First-principles data

According to r²SCAN, La4CuZn in P4/mmm has an E_f of -0.16 eV/atom.
According to r²SCAN, MnAu2Sn6 in Immm, No. 71 has an E_f of -0.02 eV/atom.
According to r²SCAN, Y2Ga3Sn3 in Pmmm, No. 47 has an E_f of -0.47 eV/atom.
According to r²SCAN, Sr2AgAu in P21/m, No. 11 has an E_f of -0.56 eV/atom.
At the r2SCAN+U+rVV10 level, RbAg2MnBr8 in P-1, No. 2 shows an E_f of -0.78 eV/atom.
According to r²SCAN, Sr2MnRh4Sn3 in P-4m2 has an E_f of -0.63 eV/atom.
At the r2SCAN+rVV10 level, TlPbPmBr6 in P-31c, No. 163 shows an E_f of -1.49 eV/atom.
According to r²SCAN, DyErO2S in P3m1, No. 156 has an E_f of -3.57 eV/atom.
According to r2SCAN+rVV10, Fr2Se2 in Immm, No. 71 has an E_f of -1.06 eV/atom.
According to r²SCAN, Zn3Ga13 in Cm, No. 8 has an E_f of 0.10 eV/atom.
At the r²SCAN level, Sc4Pd2PtAu in R-3m, No. 166 shows an E_f of -1.01 eV/atom.
At the r²SCAN level, Hf2AgZn16 in R3m, No. 160 shows an E_f of -0.13 eV/atom.
According to r²SCAN, Fe5Sn7 in I4mm, No. 107 has an E_f of 0.16 eV/atom.
At the r²SCAN level, Ba2MgPt3Sn4 in P-4m2, No. 115 shows an E_f of -0.78 eV/atom.
At the r2SCAN+rVV10 level, GdI in R-3m shows an E_f of -1.12 eV/atom.
According to r²SCAN, AlHf4S8 in F-43m, No. 216 has an E_f of -1.64 eV/atom.